LiMg2TcN4 in Cmc21 by r2SCAN with independent particles and HSE06's gap, at 589 nm => birefringence at 589 nm, if that lies below the direct gap 0.036, refractive index at 589 nm, if that lies below the direct gap 2.57
SrTiCl6 in P1, triclinic by r2SCAN+rVV10 with independent particles and HSE06's gap, at 589 nm => birefringence at 589 nm, if that lies below the direct gap 0.079, refractive index at 589 nm, if that lies below the direct gap 2.04
Sb2SiS3F4 in C2, monoclinic by r2SCAN+rVV10 with independent particles and HSE06's gap, at 589 nm => birefringence at 589 nm, if that lies below the direct gap 0.303, refractive index at 589 nm, if that lies below the direct gap 2.16
RbBr2Cl in Pnma, orthorhombic by r2SCAN+rVV10 with independent particles and HSE06's gap, at 589 nm => birefringence at 589 nm, if that lies below the direct gap 0.834, refractive index at 589 nm, if that lies below the direct gap 2.14